[r²SCAN+rVV10] amorphous Ta2O5 surface with a coverage of 4.7 OH/nm², etch step *Ta + *OH + HCl(g) + H2O(g) → *Ta-Cl + H2O(g) + H2O(g) (HCl turning OH into H2O, with H2O as the proton's relay), initial Ta coordination: O at 1.90, O at 1.90, O at 1.90, O at 2.04, O at 2.09, O at 2.10 Å, lateral cell area 1.27 nm² (remark: one patch of a glass that a learned potential made; the surface is metastable, as it has a lower form): highest occupied level of the slab relative to the vacuum level before reaction = -6.64 eV, energy of the lowest unoccupied state of the initial slab, referenced to vacuum = -2.91 eV, highest occupied eigenvalue of the reacted slab, referenced to the vacuum level, with no gas-phase products present = -6.71 eV, lowest unoccupied orbital energy ε_LUMO of the slab relative to E_vac (post-step, any volatile product removed) = -3.49 eV
[r²SCAN+rVV10] H-covered Ge(111) with one adatom bound to each topmost Ge, etch step (*Ge)Ge(OH)3 + H2O(g) + NH3(g) → *GeH + Ge(OH)4(g) + NH3(g) (H2O breaking the last Ge-Ge back bond, with NH3 as the proton's relay; once the site has reacted with 2 H2O), 1.25 nm² supercell (remark: its k-points omit Γ, so the gap may be too wide): highest occupied level of the slab relative to the vacuum level before reaction = -4.72 eV, energy of the lowest unoccupied state of the initial slab, referenced to vacuum = -3.22 eV
[r²SCAN+rVV10] amorphous SiO2 slab carrying 4.1 F atoms per nm² of surface, etch step (*O)3SiF + FNO(g) → (*O)2SiF2 + *ONO (FNO breaking the Si-O back bond), 1.45 nm² slab cell, reaction at the Si with starting bonds of 1.56 Å to F and 1.61, 1.62 and 1.64 Å to O, of which the 1.64 Å one is cleaved (remark: one edge is a state of the slab's back; one patch of a glass that a learned potential made; one site of one small amorphous model; the surface is metastable, as it has a lower form): highest occupied level of the slab relative to the vacuum level before reaction = -8.84 eV, energy of the lowest unoccupied state of the initial slab, referenced to vacuum = -2.35 eV
[r²SCAN+rVV10] bare bixbyite Y2O3(111), etch step *Y + *OH + HCl(g) → *Y-Cl + H2O(g) (HCl turning OH into H2O; once the site has reacted with 1 HCl), 1.94 nm² cell: highest occupied eigenvalue of the reacted slab, referenced to the vacuum level, with no gas-phase products present = -6.04 eV, lowest unoccupied orbital energy ε_LUMO of the slab relative to E_vac (post-step, any volatile product removed) = -2.52 eV, outward dipole difference per cell, μ_final − μ_initial, between the surfaces after and before the step, with any gaseous product desorbed = -0.29 e Å